tetragonal SrRhZn in P4/nmm, #129; r²SCAN+rVV10+SOC; DOS near E<sub>F</sub> (about ±0.2 eV): 0.424 states/eV per atom
orthorhombic Ca<sub>3</sub>Ir<sub>2</sub>Zn<sub>3</sub> in Cmcm, #63; DFT (PBEsol); average volume per atom: 21 A^3/atom
cubic Cr<sub>4</sub>SnS<sub>8</sub>(001) surface in F-43m, #216, 5.0 Å thick film; DFT (PBEsol); total magnetic moment per atom: 0.9 μB per atom
Mg3Sc4Cu in P4/mmm, neutral Mg vacancy (12-fold site), 32-atom cell; r2SCAN meta-GGA; average outward displacement of the defect's nearest neighbors: -0.070 angstrom; displacement d<sub>max</sub> of the most displaced host atom: 0.123 angstrom
rhombohedral La<sub>2</sub>Sc(10-10) surface in R32, #155, 5.3 Å thick film; r2SCAN meta-GGA; average nearest-neighbor distance: 3.223 angstrom; distance between the top and bottom atomic planes of the slab: 3.959 angstrom; smallest interatomic separation: 3.121 angstrom
tetragonal SrCaMo<sub>2</sub>O<sub>8</sub> in I-4, #82; r2SCAN meta-GGA; G<sub>VRH</sub>: 37.82 GPa; E<sub>Hill</sub>: 97.77 GPa; ΔH<sub>mix</sub> relative to SrMoO<sub>4</sub> (I41/a) and CaMoO<sub>4</sub> (I41/a): 7.845 meV atom⁻¹; Poisson's ratio (Voigt–Reuss–Hill average): 0.293; polycrystalline longitudinal elastic wave velocity v<sub>l</sub>: 5.371 km/s; polycrystalline shear wave velocity: 2.908 km/s
monoclinic IrP<sub>2</sub> in P2<sub>1</sub>/c, #14; DFT (PBEsol); average volume per atom: 15 A^3/atom
trigonal PoSbBr in P3m1, #156; DFT-LDA; B<sub>0</sub>: 36 GPa
Ba2LaO6Ru in R-3, substitutional Rb on the Ba site, 1 of 6 replaced; PET-OMat-S (machine-learned potential) (remark: not the ground state); substitutional energy: 3.0 eV
triclinic Pt<sub>4</sub>Pd<sub>5</sub>In<sub>4</sub> in P-1, #2, neutral antisite palladium on the platinum sublattice (site 1 of 2), calculated in a cell of 26 atoms; optB88-vdW; DOS near E<sub>F</sub> (about ±0.4 eV): 0.425 states/eV per atom
hcp Sn in P63/mmc, (0001) surface, 10.7 Å film; r2SCAN meta-GGA; work function φ: 4.3 eV; vs measured: Sn (β (white), I41/amd): work function 4.42 eV (photoelectric)
tetragonal Sr<sub>4</sub>Mg<sub>3</sub>Al in P4/mmm, #123, neutral antisite magnesium on the strontium sublattice (8-fold site), 32-atom host supercell, chemical potentials taken from the elemental phases; PET-MAD-S 1.6 (machine-learned potential); E<sub>f</sub>: 0.3 eV
monoclinic Ca<sub>3</sub>Ag<sub>8</sub>Ga in Cm, #8, neutral vacant calcium site (next to 12 Ag, 3 Ca and 1 Ga), 36-atom host supercell, chemical potentials taken from the elemental phases; DFT (PBEsol); E<sub>f</sub>: 1.7 eV
Y2PdGe in P21/m; optB88-vdW (remark: doubtful: it includes the strain energy of another functional's geometry); E<sub>f</sub>: -0.9 eV atom⁻¹
tetragonal BaScSn(100) surface in P4/nmm, #129, 5.0 Å thick film; r²SCAN+rVV10; surface energy: 0.8 J/m^2
CuGaOS in P21/c, (001) surface, 14.7 Å film; r2SCAN meta-GGA; CBM depth below vacuum: 4.0 eV